According to r2SCAN+rVV10, the reaction O-AlMe2* + H2O → O-AlMe(OH)* + CH4 (co-reactant's ligand exchange; following O-H* + AlMe3 → O-AlMe2* + CH4; the grafted Al is bonded to one O and one OH of the surface) on silanol-terminated SiO2(101) in the α-cristobalite structure, αOH = 4.9 OH/nm² (single silanols only) (surface cell area 1.63 nm²) has a lower bound on ν_imag at the transition state of 1114 cm⁻¹.